Computed values

Compound	Case	Method	Remark	Mixing enthalpy ΔH_mix referenced to the corresponding pure C and Si sheets [meV atom⁻¹]
Si7C	sheet	PET-OMAD-S (machine-learned potential)	doubtful: the cell and its end members may not have kept one structure	157.9